Calculated properties

r2SCAN+rVV10 run on CsHf6GaSi9Te2 [P-4m2], (110) surface finished: surface energy σ = 1.55 J/m^2
DFT-r2SCAN run on IrB2 [C2/m], (11-1) surface finished: surface energy σ = 1.05 J/m^2
DFT-r2SCAN run on WAlGe [P3212], (11-20) surface finished: surface energy σ = 2.08 J/m^2
r2SCAN+rVV10 run on FeSb8(BF4)7F36(110) surface [Cm, no. 8] finished: surface energy σ = 0.12 J/m^2
DFT-r2SCAN run on LiLa2TaO6 [P21/c], (010) surface finished: surface energy σ = 1.02 J/m^2
DFT-r2SCAN run on cubic SrTiO3(210) surface [Pm-3m, no. 221] finished: surface energy σ = 1.26 J/m^2
DFT-r2SCAN run on V4Ni12Cu3Zn [P21/m], (001) surface, no spin finished: surface energy σ = 1.47 J/m^2
DFT-r2SCAN run on hexagonal Laves phase HfAl2(21-30) surface finished: surface energy σ = 1.83 J/m^2
r2SCAN+rVV10 run on CdS2(100) surface [Pbca, no. 61] finished: surface energy σ = 0.50 J/m^2
DFT-r2SCAN run on Sc7O6N2(001) surface [P-1, no. 2] finished: surface energy σ = 1.46 J/m^2
r2SCAN+rVV10 run on CsCuTeS3 [P213], (110) surface finished: surface energy σ = 0.26 J/m^2
DFT-r2SCAN run on K2LiGdH6(111) surface [Fm-3m, no. 225] (remark: perhaps lowered by a distortion) finished: surface energy σ = 0.29 J/m^2
r2SCAN+rVV10 run on CsNdSe2 [P63/mmc], (0001) surface finished: surface energy σ = 0.50 J/m^2
DFT-r2SCAN run on OsBeSi(10-11) surface [P3_112, no. 151] (remark: may be polar) finished: surface energy σ = 2.64 J/m^2
DFT-r2SCAN run on VGaGe(010) surface [Fdd2, no. 43] finished: surface energy σ = 1.57 J/m^2
DFT-r2SCAN run on Sr3Sc4O9(10-17) surface [R3, no. 146] finished: surface energy σ = 1.24 J/m^2
r2SCAN+rVV10 run on CaBeI4(100) surface [P2_1/c, no. 14] (remark: perhaps lowered by a distortion) finished: surface energy σ = 0.16 J/m^2
DFT-PBEsol run on Zr2InC MAX phase(20-21) surface [P6_3/mmc, no. 194] finished: surface energy σ = 1.95 J/m^2
DFT-r2SCAN run on Zr4W5Mo3 [R-3m], (10-11) surface finished: surface energy σ = 2.96 J/m^2
DFT-r2SCAN run on Ba24IrSb7(BO3)8 [P-3m1], (01-12) surface (remark: may be polar) finished: surface energy σ = 0.67 J/m^2
DFT-r2SCAN run on Ag12Cu4SbBr15(111) surface [Fmm2, no. 42] finished: surface energy σ = 0.03 J/m^2
DFT-r2SCAN run on V2W(116) surface [I4/mmm, no. 139] finished: surface energy σ = 3.26 J/m^2
r2SCAN+rVV10 run on VO2F(11-1) surface [Cc, no. 9] finished: surface energy σ = 0.62 J/m^2
DFT-r2SCAN run on CaPdAl6(101) surface [P4/mmm, no. 123] finished: surface energy σ = 1.15 J/m^2
DFT-r2SCAN run on CoAl3 [C2/m], (111) surface, no spin finished: surface energy σ = 1.67 J/m^2
DFT-r2SCAN run on tetragonal Fe2B [I4/mcm], (103) surface finished: surface energy σ = 2.86 J/m^2
DFT-r2SCAN run on BaMnO2(01-12) surface [P3_121, no. 152] finished: surface energy σ = 0.89 J/m^2
DFT-r2SCAN run on ThHf2ZrN4(01-18) surface [R-3m, no. 166] finished: surface energy σ = 1.53 J/m^2
r2SCAN+rVV10 run on Cs4AsCl3(001) surface [P2_1, no. 4] finished: surface energy σ = 0.15 J/m^2
DFT-r2SCAN run on ordered Ga0.5Al0.5Sb(211) surface [I-42d, no. 122] finished: surface energy σ = 0.67 J/m^2
DFT-r2SCAN run on Ti2TaO2N(001) surface [Pmm2, no. 25] finished: surface energy σ = 1.82 J/m^2
DFT-r2SCAN run on CaSn(PO4)2(101) surface [C2/m, no. 12] finished: surface energy σ = 0.77 J/m^2